Calculated properties

Within DFT-LDA, an isolated sheet of CdCl2 in #166 (1 layer thick) is found to have a conduction band minimum below the vacuum level of 4.29 eV.
Within GGA-PBEsol, CGeSi2 (010) in #8 (5.2 Å slab) is found to have an electron work function of 4.65 eV.